Simulation summary

compound & functional & remark & thermochemical threshold energy at 0 K [eV] \\
\hline
gas-phase dissociative ionization e⁻ + Si(iBu)F2 → Si(iBu)F + F⁺ + 2 e⁻ & ωB97M-V//ωB97X-D3(BJ) & not checked against measurements & 22.45 \\